{"compound": "LiAuI4", "space_group": "P21/c, monoclinic", "method": "HSE06+D3", "calculated least direct gap [eV]": 1.30, "calculated band gap with spin-orbit coupling [eV]": 0.83, "density [g/cm³]": 6.32, "energy above competing phases [meV/atom]": -13}
{"compound": "Hf2SnS6", "space_group": "P-31m", "method": "DFT-PBE", "calculated least direct gap [eV]": 1.17}
{"compound": "Zn3SiSb2Te2", "space_group": "P-4m2, tetragonal", "method": "hybrid DFT (HSE06)", "calculated least direct gap [eV]": 0.78}
{"compound": "Au4P2S6", "space_group": "P1", "method": "optB86b-vdW", "calculated least direct gap [eV]": 1.43}
{"compound": "Tl2CuAuS2", "space_group": "C2/m, monoclinic", "method": "r²SCAN+rVV10", "calculated least direct gap [eV]": 0.60}
{"compound": "LuYCl6", "space_group": "R3", "method": "r²SCAN0", "calculated least direct gap [eV]": 7.66, "density [g/cm³]": 3.17}
{"compound": "K2AgNbS4", "space_group": "I-4", "method": "hybrid DFT (HSE06)", "calculated least direct gap [eV]": 1.84}
{"compound": "LuHS", "space_group": "P-6m2, hexagonal", "method": "DFT (r2SCAN)", "calculated least direct gap [eV]": 2.42}
{"compound": "LiPbCuO4", "space_group": "Imma, orthorhombic", "method": "hybrid DFT (HSE06)", "calculated least direct gap [eV]": 2.08}
{"compound": "Cu3TiSe3I", "space_group": "R3m, rhombohedral", "method": "DFT-PBE", "calculated least direct gap [eV]": 1.57}
{"compound": "Tl2MgHfS4", "space_group": "C2/c, monoclinic", "method": "hybrid DFT (HSE06)", "calculated least direct gap [eV]": 1.69}
{"compound": "K6TiTe4", "space_group": "P63mc, hexagonal", "method": "DFT (r2SCAN)", "calculated least direct gap [eV]": 0.70}
{"compound": "Lu3SbF12", "space_group": "R3, rhombohedral", "method": "hybrid DFT (HSE06)", "calculated least direct gap [eV]": 6.81}
{"compound": "Na2Cu4S3", "space_group": "C2/m", "method": "hybrid DFT (HSE06)", "calculated least direct gap [eV]": 1.06, "density [g/cm³]": 4.36, "energy above competing phases [meV/atom]": 10, "experiment": "density 4.45 g/cm³ (Ag4K2S3 type, single crystal, directly measured density)"}
{"compound": "ScCrVO7", "space_group": "R3, rhombohedral", "method": "PBE+U", "calculated least direct gap [eV]": 2.03}
{"compound": "Al2V3Mo7O18", "space_group": "P1", "method": "r²SCAN+U", "calculated least direct gap [eV]": 1.39}
{"compound": "CuN2I", "space_group": "Pmma, orthorhombic", "method": "DFT (r2SCAN)", "calculated least direct gap [eV]": 2.20}
{"compound": "PdGeO3", "space_group": "Pmma, orthorhombic", "method": "hybrid DFT (HSE06)", "calculated least direct gap [eV]": 3.07}
{"compound": "GeNBr", "space_group": "Pca21", "method": "hybrid DFT (HSE06)", "calculated least direct gap [eV]": 4.01}
{"compound": "ordered Mg0.75Cd0.25S", "space_group": "Pmn21, orthorhombic", "method": "HSEsol", "calculated least direct gap [eV]": 3.81, "density [g/cm³]": 2.84, "energy above competing phases [meV/atom]": 40}
{"compound": "Ba3SnO4(O2)", "space_group": "Cmmm, orthorhombic", "method": "hybrid DFT (HSE06)", "calculated least direct gap [eV]": 4.30, "density [g/cm³]": 6.26, "energy above competing phases [meV/atom]": 36}
{"compound": "(H3O)Cs2HSeO4(SeO4)·H2O", "space_group": "P1, triclinic", "method": "DFT (r2SCAN)", "calculated least direct gap [eV]": 4.85}
{"compound": "Ca3In2Te4", "space_group": "P-3m1, trigonal", "method": "hybrid DFT (HSE06)", "calculated least direct gap [eV]": 1.42}
{"compound": "ordered CrBr0.5Cl1.5", "space_group": "Pm, monoclinic", "method": "r²SCAN+rVV10", "calculated least direct gap [eV]": 1.35}